Within r2SCAN with HSE06 band edges, the point defect Ir<sub>Al</sub> in cubic ordered Ga<sub>0.75</sub>Al<sub>0.25</sub>P in P-43m (alloy with an ordered atomic arrangement) (remark: a lower state may be missing; such peaks were too low in GaN) is found to have an E<sub>em</sub> (radiative e⁻ capture, initial charge +1) of 0.93 eV.
The point defect Ta<sub>Ge</sub> in diamond-cubic Ge in Fd-3m (at the measured lattice, charge -1, spin 1, about Td symmetry, nucleus: Ta with 4 Ge at 2.52 Å, part of the defect and with the most spin) was studied in DD-PBE0 on HSE06 geometries (remark: transition-metal guests' couplings missed their lab check; the orbital term is left out, and may be large; the isotropic part lacks core polarization), where its anisotropic hf constant b(¹⁸¹Ta) (defined by A∥ = a + 2b) equals 0.00 MHz.
Within DD-r2SCAN, the (Hf<sub>Si</sub> + F<sub>O</sub>) complex in alpha-quartz SiO<sub>2</sub> in P3<sub>2</sub>21 (total spin moment of 0 μB in the +1 charge state and 1 μB in the 0 charge state, with a metastable structure in the 0 charge state) (remark: it has rearranged away from the named sites; one charge is never the lowest (negative U)) is found to have a (+1/0) thermodynamic transition level above the valence band edge of 7.82 eV and a (+1/0) thermodynamic transition level below the conduction band edge of 2.76 eV.
O vacancy close to the Ge(001)/HfO<sub>2</sub> interface (0.4 Å into the amorphous HfO2 from interface 1, the upper (001) face of Ge against HfO2, at a site bonded to 2 Ge + 1 Hf) was studied in r²SCAN (remark: one site in one model; includes a wider rearrangement of the stack; the same calculation in HSE06 missed its lab check), where its effective correlation energy U_eff at charge state -1 equals -0.42 eV.
Within HSE, the (Cu<sub>i</sub> + La<sub>Al</sub>) complex in sapphire (Al<sub>2</sub>O<sub>3</sub>) (charge +3, spin 1, about C1 symmetry, nucleus: Cu with 6 O at 1.87 to 1.93 Å and 1 Al at 2.27 Å, part of the defect and with the most spin) (remark: transition-metal guests' couplings missed their lab check; much of the isotropic part may be the PAW potential's error; the orbital term is left out, and may be large) is found to have a ⁶³Cu isotropic hyperfine constant of -292 MHz.
The reaction Si-C + HBr → Si-Br + H-C of one molecule with one Si-C bond in hydrogenated amorphous silicon-carbon alloy (a-SiC:H) with 42 at.% H (model composition Si<sub>40</sub>C<sub>44</sub>H<sub>60</sub>) (selected Si–C bond, r = 1.88 Å, low TS energy, Si (attacked) bound to 3 C and 1 Si, C (leaving) bound to 2 H and 2 Si at 111°, 111° and 112° to the bond) was studied in rev-vdW-DF2 on r2SCAN+rVV10 geometries (remark: not checked against measurements; the glass is a bond-switching model), where its reactant complex energy with respect to the isolated molecule and the empty glass equals -0.27 eV.
An O atom (bonded to 2 In and 2 Zn at 1.97 to 2.23 Å) in amorphous InZnO_x (In/Zn = 2/1) (quenched sample no. 7, free of defects) was studied in r²SCAN (remark: such values missed their lab check; a learned potential made the glass), where its C_Q(¹⁷O) equals 2.38 MHz and its electric-field-gradient (EFG) asymmetry η equals 0.47.
Within HISS, a Si-site vacancy close to the SiO<sub>2</sub>/Si<sub>0.75</sub>Ge<sub>0.25</sub>(001) interface with relaxed Si<sub>0.75</sub>Ge<sub>0.25</sub> (3.8 Å into Si<sub>0.75</sub>Ge<sub>0.25</sub> from interface no. 1, site having 1 Ge and 3 Si atoms as bonding partners) (remark: one site in one model; one charge is only metastable; includes a wider rearrangement of the stack; the defect moves or rebonds away from this site; not converged with the cell's size; the same calculation in HSE06 missed its lab check) is found to have an E<sub>t</sub> − E<sub>v</sub> (0/-1), Si<sub>0.75</sub>Ge<sub>0.25</sub> of 1.61 eV.
The (Fe<sub>Ga</sub> + As<sub>N</sub>) complex in wurtzite GaN in P6<sub>3</sub>mc (charge 0, spin 5/2, about C3v symmetry, nucleus: As with 3 Ga at 2.27 Å and 1 Fe at 2.30 Å, part of the defect, 2.3 Å from the atom with the most spin) was studied in PBEsol on HSE06 geometries, where its arsenic-75 quadrupolar coupling constant C<sub>Q</sub> equals -1.32 MHz and its site spin magnetisation (Voronoi-cell integration) equals 0.203 electrons.
Within HSE06 (partly with r2SCAN force constants) + T-matrix, the point defect B<sub>Hf</sub> in monoclinic HfO<sub>2</sub> in P2<sub>1</sub>/c (+3 charge state, B relaxes to an interstitial-like position next to the vacated site) (remark: not checked against measurements; the defect's scattering is probably a little low; a charged defect's resonance can depend on the cell's size; the host's anharmonic force constants fit less well than usual) is found to have a lowest frequency of resonant phonon scattering, identified from phase shifts, sharp or broad of 4.5 THz.
Within r²SCAN, an O atom (bonded to 1 In, 2 Ga and 1 Zn; to 1 In, 1 Ga and 1 Zn without the defect; 3.15 Å from the defect) at interstitial H (charge -1; as H on metal; nearest metals Zn at 1.6 Å, Ga at 1.8 Å, In at 3.1 Å, In at 3.3 Å and In at 3.3 Å) in non-crystalline In–Ga–Zn oxide with [In]:[Ga]:[Zn] = 3:1:1 (remark: not checked against measurements; a learned potential made the glass; usually not the lowest form at this charge; without the cell's charged background, about 0.2 eV higher per unit of positive charge; with the core hole its sign may differ) is found to have an initial-state ΔBE(O 1s) vs. the O mean in the defect-free film of -0.10 eV and a ΔE<sub>B</sub>(O 1s, initial state) with respect to the same site in the defect-free cell of 0.42 eV.
HCOO* on (CH<sub>3</sub>)<sub>3</sub>CN-precovered Mo(110), 1.7 (CH<sub>3</sub>)<sub>3</sub>CN nm⁻² (surface cell area 1.75 nm²) was studied in RPBE//rev-vdW-DF2 (remark: the same calculation in rev-vdW-DF2 missed its lab check on clean surfaces), where its formation energy E<sub>f</sub> with respect to gaseous H<sub>2</sub>O, CH<sub>4</sub> and H<sub>2</sub> equals 0.88 eV.
the reaction Al(CH3)3* → Al(CH3)2* + CH3* on Al-terminated RuAl(100) precovered with 2.5 (EtCp) per nm² (surface cell area 1.61 nm²) was studied in harmonic transition-state theory on rev-vdW-DF2 (remark: this method missed its lab check on clean surfaces' barriers; the barrier may be far too high, as the path may not begin at the reactant's lowest pose; the saddle has no imaginary mode on a rigid slab; the layer rearranges into a higher form than its reference, and a lower one may exist; the search may have missed a lower arrangement of the layer; any barrier to entering the layer is left out), where its decadic logarithm of the reactive sticking coefficient at 300 °C in the absence of blocking by the layer equals -9.1.
Within DD-PBE0 on HSE06 geometries, a Si-site vacancy paired with vanadium substituting for Si in 4H-SiC (4H polytype, charge -1, spin 1, on the hexagonal site of Si and the quasi-cubic site of Si, about Cs symmetry, nucleus: Si with 4 C at 1.84 to 1.90 Å, 1.84 Å from the atom with the most spin) is found to have a site spin magnetisation (Voronoi-cell integration) of 0.005 electrons.
solid Li(hmds)(C5H13NO) (C5H13NO has SMILES COCCN(C)C) (molecular crystal, sp. gr. P21/c, Z<sub>prim</sub> = 4, one ordered configuration of the disordered crystal) was studied in rev-vdW-DF2 (remark: this method missed its lab check on differences between like compounds; this functional's sublimation energies depend on the pseudopotentials), where its static-lattice sublimation energy equals 114.8 kJ/mol, its approximate solid-to-gas enthalpy change at 298 K (static energy change − 2RT) equals 109.9 kJ/mol, its cohesive energy of the crystal relative to unrelaxed molecules equals 122.1 kJ/mol and its energy change upon gas-phase geometry optimization of a molecule extracted from the crystal equals -7.2 kJ/mol.
Within DD-r2SCAN, the (W<sub>Hf</sub> + La<sub>Hf</sub>) complex in ordered Hf<sub>0.5</sub>Zr<sub>0.5</sub>O<sub>2</sub> in Pc (atomically ordered alloy, global-minimum geometry for each charge state q) (remark: not checked against measurements) is found to have a trace of the relaxation volume tensor for q = +1, E<sub>F</sub> at the VBM of 9.4 Å³, a V<sub>rel</sub> (q = +1, E<sub>F</sub> = CBM) of 11.5 Å³, a dΔE_f/dε for (001) in-plane biaxial strain (positive in tension), q = +1, ε<sub>F</sub> = 0 at the VBM of -202 meV/% and a dE^f/dε under [100] uniaxial tension, charge state +1, E<sub>F</sub> = E<sub>V</sub> of -86 meV/%.